Simulation summary

When a free-standing (10-10) film of 6 cation layers cut from wurtzite (P63mc) GaN (2×1 cell, bare, doped with 1 Al for Ga per 33 Å² cell, dopants in the outermost cation layer) is calculated with r2SCAN+rVV10 (remark: not checked against measurements), the mean doping-induced bond-vector change in cation layer 1 from the dopant-side face is 0.05 angstrom, the mean doping-induced bond-vector change in cation layer 2 from the dopant-side face is 0.02 angstrom, the mean doping-induced bond-vector change in cation layer 3 from the dopant-side face is 0.00 angstrom, the mean doping-induced bond-vector change in cation layer 4 from the dopant-side face is 0.00 angstrom, the mean doping-induced bond-vector change in cation layer 5 from the dopant-side face is 0.00 angstrom and the mean doping-induced bond-vector change in cation layer 6 from the dopant-side face is 0.00 angstrom.
We ran r2SCAN+rVV10 on a free-standing (-111) film of 6 cation layers cut from monoclinic (P21/c) ZrO2 (with 2 H2O taken up on each face, doped with 2 La for Zr and 1 O vacancy per 44 Å² cell, dopants in the middle layers) (remark: not checked against measurements) and found that its average bond-vector change from doping in the 1-from-surface cation layer, both-face mean is 0.07 angstrom, its average bond-vector change from doping in the 2-from-surface cation layer, both-face mean is 0.11 angstrom and its average bond-vector change from doping in the 3-from-surface cation layer, both-face mean is 0.44 angstrom.
We ran r2SCAN+rVV10 on a free-standing (111) film of 6 cation layers cut from polar orthorhombic (Pca21) HfO2 (polar axis c, 1×2 cell, with 2 × (OH⁻ added on the positive face and H⁺ added on the negative face), doped with 2 La for Hf and 1 O vacancy per 90 Å² cell, dopants in the middle layers) (remark: not checked against measurements) and found that its mean Δ bond vector, doped vs undoped, cation layer 1 from the positive end of the polarization is 0.21 angstrom, its mean Δ bond vector, doped vs undoped, cation layer 2 from the positive end of the polarization is 0.32 angstrom, its mean Δ bond vector, doped vs undoped, cation layer 3 from the positive end of the polarization is 0.34 angstrom, its mean Δ bond vector, doped vs undoped, cation layer 4 from the positive end of the polarization is 0.08 angstrom, its mean Δ bond vector, doped vs undoped, cation layer 5 from the positive end of the polarization is 0.02 angstrom and its mean Δ bond vector, doped vs undoped, cation layer 6 from the positive end of the polarization is 0.01 angstrom.
When a free-standing (110) film of 6 cation layers cut from rutile (P42/mnm) SnO2 (2×1 cell, bare, doped with 1 Ti for Sn per 43 Å² cell, dopants in the outermost cation layer) is calculated with r2SCAN+rVV10 (remark: not checked against measurements), the mean doping-induced bond-vector change in cation layer 1 from the dopant-side face is 0.08 angstrom, the mean doping-induced bond-vector change in cation layer 2 from the dopant-side face is 0.01 angstrom, the mean doping-induced bond-vector change in cation layer 3 from the dopant-side face is 0.00 angstrom, the mean doping-induced bond-vector change in cation layer 4 from the dopant-side face is 0.00 angstrom, the mean doping-induced bond-vector change in cation layer 5 from the dopant-side face is 0.00 angstrom and the mean doping-induced bond-vector change in cation layer 6 from the dopant-side face is 0.00 angstrom.
We ran r2SCAN+rVV10 on an m-ZrO₂ (111) slab in vacuum (P21/c, 6 cation layers) (bare, 1 Ge replacing Zr per 49 Å² cell, dopants in the second cation layer of the film) (remark: not checked against measurements) and found that its mean doping-induced bond-vector change in cation layer 1 from the dopant-side face is 0.17 angstrom, its mean doping-induced bond-vector change in cation layer 2 from the dopant-side face is 0.23 angstrom, its mean doping-induced bond-vector change in cation layer 3 from the dopant-side face is 0.10 angstrom, its mean doping-induced bond-vector change in cation layer 4 from the dopant-side face is 0.04 angstrom, its mean doping-induced bond-vector change in cation layer 5 from the dopant-side face is 0.02 angstrom and its mean doping-induced bond-vector change in cation layer 6 from the dopant-side face is 0.01 angstrom.
We ran r2SCAN+rVV10 on an m-Hf₀.₅Zr₀.₅O₂ (1̄11) slab in vacuum (P21/c, 6 cation layers) (alternating Hf and Zr layers, bare, 2 Nd and 1 V_O per 44 Å² cell with Nd substituted for Hf, dopants in the outermost cation layer) (remark: not checked against measurements) and found that its mean doping-induced bond-vector change in cation layer 1 from the dopant-side face is 0.52 angstrom, its mean doping-induced bond-vector change in cation layer 2 from the dopant-side face is 0.08 angstrom, its mean doping-induced bond-vector change in cation layer 3 from the dopant-side face is 0.02 angstrom, its mean doping-induced bond-vector change in cation layer 4 from the dopant-side face is 0.01 angstrom, its mean doping-induced bond-vector change in cation layer 5 from the dopant-side face is 0.00 angstrom and its mean doping-induced bond-vector change in cation layer 6 from the dopant-side face is 0.00 angstrom.
When a substrate-free ZrO₂ film with a thickness of 6 cation layers, cut parallel to the (100) plane of the polar Pca21 crystal (polar axis along c, 1×2 supercell, clean surfaces, 2 Sm substituting for Zr in the second cation layer, 1 O vacancy, both per 51 Å² supercell) is calculated with r2SCAN+rVV10 (remark: not checked against measurements), the mean doping-induced bond-vector change in cation layer 1 from the dopant-side face is 0.42 angstrom, the mean doping-induced bond-vector change in cation layer 2 from the dopant-side face is 0.36 angstrom, the mean doping-induced bond-vector change in cation layer 3 from the dopant-side face is 0.14 angstrom, the mean doping-induced bond-vector change in cation layer 4 from the dopant-side face is 0.04 angstrom, the mean doping-induced bond-vector change in cation layer 5 from the dopant-side face is 0.02 angstrom and the mean doping-induced bond-vector change in cation layer 6 from the dopant-side face is 0.01 angstrom.
When an m-Hf₀.₅Zr₀.₅O₂ (001) slab in vacuum (P21/c, 6 cation layers) (Hf and Zr planes in alternation, 2×1 cell, bare slab, 1 Zn substituted for Hf and 1 O vacancy per 53 Å² cell, dopants at mid-thickness) is calculated with r2SCAN+rVV10 (remark: not checked against measurements), the dopant-induced mean bond-vector change of cation layer 1 (layers counted from the face with the higher vacuum level prior to doping) is 0.25 angstrom, the dopant-induced mean bond-vector change of cation layer 2 (layers counted from the face with the higher vacuum level prior to doping) is 0.33 angstrom, the dopant-induced mean bond-vector change of cation layer 3 (layers counted from the face with the higher vacuum level prior to doping) is 0.50 angstrom, the dopant-induced mean bond-vector change of cation layer 4 (layers counted from the face with the higher vacuum level prior to doping) is 0.24 angstrom, the dopant-induced mean bond-vector change of cation layer 5 (layers counted from the face with the higher vacuum level prior to doping) is 0.09 angstrom and the dopant-induced mean bond-vector change of cation layer 6 (layers counted from the face with the higher vacuum level prior to doping) is 0.05 angstrom.